Simulation summary

cubic zirconium(IV) nitride (Zr3N4) (Fd-3m) was studied in PW91, where its theoretical E_gap equals 0.48 eV. Experiment gives Zr3N4 (cubic (c-Zr3N4), I-43d) a band gap of 1.6 eV.